| compound | case | method | remark | result |
|---|---|---|---|---|
| aqueous [SbOF(OH)4]²⁻ | octahedral, singlet | ωB97M-V/SMD//B3LYP-D4 with no outer waters | - | Sb–F Wiberg bond index 0.38; WBI(Sb–O_oxo) 0.90; lowest Sb–OH WBI 0.51; Sb–OH Wiberg bond order (highest value) 0.55 |
| Si | In_Si–N_Si, charge 0, C3v symmetry | PBEsol at r2SCAN's lattice | - | mean N–Si distance over 3 neighbors of the defect N atom in a 64-site cell with one k-point 1.920 angstrom |
| amorphous TiO2 network | reaction Ti-O + NH3 → Ti-NH2 + H-O of one molecule with one Ti-O bond, at one 1.79 Å bond picked for a low product, with the attacked Ti bonded to 5 O, and the leaving O to 2 Ti at an angle of 138° to the bond | PBE0-D3(BJ) on r2SCAN+rVV10 geometries | not checked against measurements; a learned potential made the glass; other bonds change too; the search is unsure in glasses with a metal | energy of the pre-reaction complex relative to the gas-phase molecule and the bare glass -0.81 eV |
| V_O defect in the interface region of HfO2 on Si(001) | 1.1 Å into the amorphous HfO2 from interface 1, the upper (001) face of Si against HfO2, total charge +1, reaction: H in the O vacancy → the vacancy + H on a nearby anion | HISS | one path at one site in one model; not checked against measurements | forward activation energy 1.72 eV |
| bare α-Al2O3(0001) | ordered monolayer of the amine C6H7N (R-NH2 → RNH2*, R = phenyl), 5.11 molecules per nm², 2 per cell | optB88-vdW on rev-vdW-DF2 geometries | this kind of calculation missed its lab check; such changes were mostly too negative | ΔΦ (vacuum level shift, no band bending) -3.21 eV |
| amorphous SiO2 surface at a coverage of 4.1 OH per nm² | surface O atom (bonded to Si, and to Si of the adsorbate; 0.3 Å below the adsorbate-free surface's top heavy atom; one of 2 alike) beside the adsorbed product of the step O-H* + O-SiHCl2* → (O)2SiHCl* + HCl (earlier: SiHCl3 binds at O-H and loses Cl as HCl), coverage 0.69 per nm² | r2SCAN ΔSCF on r2SCAN+rVV10 geometries | its lab check passed, but had no case like this; one small patch, and a learned potential made the glass; the surface is metastable, as it has a lower form; the product may have lower forms | O 1s XPS binding energy referred to the vacuum level of the surface before adsorption and calibrated to a single measured peak 538.40 eV; XPS chemical shift of O 1s from the substrate component 0.19 eV; initial-state term of ΔEB(O 1s) relative to the substrate line 0.07 eV; final-state (screening) contribution to the O 1s binding energy shift from the substrate line 0.12 eV |
| amorphous In-Ga-Zn oxide (In:Ga:Zn = 2:1:1) | O atom (bonded to 1 In, 1 Ga and 1 Zn at 1.90 to 2.07 Å), defect-free, quenched sample 4 | HSE06 on r2SCAN geometries | such values missed their lab check; a learned potential made the glass | ¹⁷O NMR quadrupolar coupling parameter C_Q 6.24 MHz |
| MoF on Mo(110) with 8.0 preadsorbed N atoms per nm² | 1.12 nm² cell | RPBE//rev-vdW-DF2 | the same calculation in rev-vdW-DF2 missed its lab check on clean surfaces | E_f [reference phases: Mo(s), HF(g), H2(g)] -0.79 eV; adsorption energy penalty vs. the clean surface (positive = weaker binding) -0.44 eV |